Computed values

According to r²SCAN+SOC, Ga substituting for Zn (next to 4 Ta and 8 Zn) in TaZn3 (P4/mmm) (1 in 24) (remark: doubtful: it includes the strain energy of another functional's geometry) has a substitution energy of 0.27 eV.